| Compound | Case | Method | Remark | Quadrupole coupling C_Q of ⁷¹Ga [MHz] | Field-gradient asymmetry η |
|---|---|---|---|---|---|
| amorphous InGaZnO4 generated with a cooling rate of 270 K/ps | Ga atom (bonded to 4 O at 1.82 to 1.88 Å), defect-free, melt-quenched sample 8 | r2SCAN | such values missed their lab check; a learned potential made the glass | 14.1 | 0.89 |
| amorphous Ga2O3 | Ga atom (bonded to 4 O; 3.33 Å from the defect) at interstitial H (charge -1; as H on metal; nearest metals Ga at 1.5 Å, Ga at 1.9 Å, Ga at 2.9 Å, Ga at 3.2 Å and Ga at 3.3 Å) | r2SCAN | such values missed their lab check; a learned potential made the glass; usually not the lowest form at this charge | 25.9 | 0.45 |